{"formula": "rhombohedral ZnInGaO4", "sg": "No. 160", "case": "calcium dopant on a zinc site (Ca_Zn), ordered supercell, charge state 0, 1E+20 defects/cc, isotropic average", "xc": "HSE06 (partly with r²SCAN force constants) + T-matrix and Boltzmann transport", "remark": "the same calculation in r2SCAN missed its lab check; the real, disordered material conducts heat much less well; probably a little high, from the phonon mesh", "relative lowering of the 300 K lattice thermal conductivity [%]": 9.0, "extra thermal resistivity at room temperature [m K/kW]": 3.9}
{"formula": "wurtzite AlN", "sg": "No. 186", "case": "oxygen dopant on a nitrogen site (O_N), lowest-energy configuration for each charge state", "xc": "r²SCAN", "remark": "not checked against measurements", "relaxation volume in charge state -1 with the Fermi level at the valence band maximum [Å3]": 5.1, "charge-state -1 relaxation volume, Fermi level pinned to the conduction band edge [Å3]": -1.7, "∂E^f/∂ε_biax, (001) plane, tensile ε > 0, q = -1, EF = VBM [meV/%]": -153, "dE_f/dε for uniaxial stress ∥ [100] (ε > 0 in tension, q = -1, EF = E_VBM, min. over orientations) [meV/%]": -69, "strain coefficient of the formation energy (tension positive) for uniaxial loading along [100] with free lateral relaxation, most positive over orientations, charge -1, Fermi level at EV [meV/%]": -26}
{"formula": "wz-Al0.67Sc0.33N with a cation-site Y concentration of 12.5%", "case": "cell and ions relaxed to zero stress, single Al26Sc16Y6N48 SQS cell", "xc": "r²SCAN+rVV10", "open-circuit longitudinal sound velocity along the c axis [km s⁻¹]": 8.08}
{"formula": "dried amorphous SiO2, with strained, exposed Si and 1.4 free OH per nm²", "case": "C atom (bonded to 3 F and C) of intact adsorbed CF3COOH, coverage 0.69 per nm²", "xc": "r²SCAN ΔSCF on r²SCAN+rVV10 geometries", "remark": "not checked against measurements; one small patch, and a learned potential made the glass; the surface is metastable, as it has a lower form; at best metastable, as a reacted form is lower", "ΔBE_initial-state(C 1s) vs. C bonded to 3 F and C in CF3COOH(g) [eV]": 1.47}
{"formula": "bare W(110)", "case": "tetrakis(ethylmethylamido)hafnium adsorbed on a full inhibitor layer of pyridine (bound by pyridine → C5H4N* + ½ H2; 4.7 per nm²), less one molecule per cell,, 1.48 nm² cell", "xc": "r²SCAN+rVV10", "min. d(H···H) between adsorbate and inhibitor [Å]": 2.23, "Δz of the precursor's Hf from the undisturbed layer's top heavy atom, positive above it [Å]": 3.3, "Bader charge of the adsorbate [e]": -0.01}
{"formula": "amorphous HfO2 between TaN(001) electrodes with 4.8 more O per nm²", "case": "Ta atom (bonded to 2 O at 1.91 to 2.06 Å and 4 N at 2.07 to 2.36 Å; 0.7 Å outside the electrode's outer plane) in a stack", "xc": "r²SCAN ΔSCF", "remark": "atoms' shifts narrowly missed their lab check; one small model of the interface; the stack has a lower, rebuilt form", "EB^F(Ta 4f, solid) − EB^V(Ta 4f, TaF5 gas) [eV]": -10.49, "shift in Ta 4f binding energy from its average over the electrode's interior tantalum atoms [eV]": 1.36}
{"formula": "a-Si3N4 with an areal density of 4.3 per nm² for NH2 and 4.3 per nm² for NH", "case": "reaction [C6H5S]* + MoCl5 → Cl* + [C6H5S]MoCl4 at a full inhibitor layer of benzenethiol (bound by PhSH + NH2* → C6H5S* + NH3; 3.4 per nm²), less one molecule per cell,, A = 1.16 nm² per cell", "xc": "optB88-vdW//r²SCAN+rVV10", "remark": "not checked against measurements; its edge-sharing tetrahedra may be unusually reactive; one patch of a glass that a learned potential made; the slab has a lower form", "net reaction energy with reactants and products at infinite separation [eV]": 0.07}
{"formula": "SiClCH3(ads) → CH3(ads) + SiCl(ads) on ZrSi2(021) (Si termination, axis order c < a < b)", "xc": "optB88-vdW//rev-vdW-DF2", "remark": "the same calculation in rev-vdW-DF2 missed its lab check", "transition-state energy relative to the adsorbed reactant [eV]": 1.41}
{"formula": "bare Co(0001)", "case": "reaction [C2H5O]* + HfCl4 → Cl* + [C2H5O]HfCl3 at a full inhibitor layer of ethanol (bound by EtOH → C2H5O* + ½ H2; 5.4 per nm²), 1.47 nm² cell, gas at 10 Pa", "xc": "transition-state theory on optB88-vdW//r²SCAN+rVV10", "remark": "not checked against measurements; a lower path may exist; from a constrained structure, not a true saddle; the top may be a constrained point on the way into the layer; with estimated vibrations", "Arrhenius activation energy of the reaction from the adsorbed state at 250 °C [eV]": 0.88, "log10 of the surface reaction rate constant relative to the adsorbed state, k in s⁻¹, T = 250 °C": 4.8, "log10 of the reverse rate constant in s⁻¹ at 250 °C": -0.9, "log10 of the probability of reaction per gas-surface collision at 250 °C": -8.1}
{"formula": "monoclinic HfO2", "sg": "No. 14", "case": "carbon dopant on an oxygen site (C_O), charge +4, on the O site with 3 Hf at 2.04 to 2.14 Å, atom: Hf with 6 O at 2.07 to 2.22 Å and 1 C at 2.38 Å, 2.2 Å from the defect", "xc": "r²SCAN", "Hf Bader charge q (ground state) [e]": 2.60, "Bader charge difference Δq of Hf (defective minus pristine crystal) [e]": -0.05}
{"formula": "thermal ALD of CoAl on Al/Co-terminated CoAl(110) from CoCp(CO)2, then AlCl3, then H2", "case": "doses: 10 Pa for 2 s then 100 Pa for 10 s then 100 Pa for 10 s, with 5 s purges", "xc": "a mean-field microkinetic model on rev-vdW-DF2 (worse than guessing on published processes)", "remark": "this model missed its lab check; the model has no sink for the precursor's carbon, so any that stays limits growth; self-limited growth, off the film's composition, with solid C favoured", "net GPC (Al, 400 °C) [atoms/nm²]": 0.29, "net GPC (Co, 400 °C) [atoms/nm²]": 1.9}
{"formula": "Be and Ge co-doped wurtzite AlN (8.33% and 8.33% of cation sites, respectively)", "case": "cell and ions relaxed to zero stress, single Al40Be4Ge4N48 SQS cell", "xc": "r²SCAN+rVV10", "effective coordination number of N": 4.0, "average bond distance of N to its bonded neighbors [Å]": 1.878}